First-principles data

Ba2AlNbO6 [P4/mmm], on the lattice of Pb2AlNbO6 / HSE06@PBE / calculated band gap 2.3 eV
ScSbSeTe2, sheet, with the lattice vectors of AsSbSeTe2 / HSE / calculated band gap 1.6 eV
ScGe2SbSe5 [P3m1, trigonal] / DFT-LDA / calculated band gap 0.4 eV
Cs3Sb2Cl9 [P-3m1, trigonal], with the lattice vectors of Cs3Sb2Br9 / GGA-PBE / calculated band gap 2.6 eV; vs observed: unstrained Cs3Sb2Cl9 (α): band gap 3.0 eV
ScN [P63mc, hexagonal], with the lattice vectors of InN / B3LYP / calculated band gap 4.4 eV; vs observed: unstrained ScN (Fm-3m): band gap 0.9 eV
Ta3Nb2VN6 [P3, trigonal], biaxially strained by +1.2% in the (0001) plane / DFT-LDA / calculated band gap 0.0 eV
InAu3S2 [Pmma] / HSE06+D3(BJ) / calculated band gap 0.0 eV
AgCuAs2S2 [Pmn21, orthorhombic], biaxially strained by -2% in the (010) plane / TPSS / calculated band gap 0.0 eV